First-principles data

* alpha-cristobalite SiO2 (101) surface carrying 4.9 × 10¹⁴ single silanols/cm², band of the O-H stretch of weakly hydrogen-bonded OH bonded to Si (the lower in wavenumber of 2 such; 4 modes per cell) at the reacting site after the step O-SiMe3* + BCl3 → O-BCl2* + SiMe3Cl (earlier: SiMe3(NMe2) binds at O-H and loses NMe2 as HNMe2), supercell cross-section 1.6 nm²: rev-vdW-DF2 (remark: not checked against measurements; the product may have lower forms) infrared intensity (per cell, field normal to the surface) 140 km/mol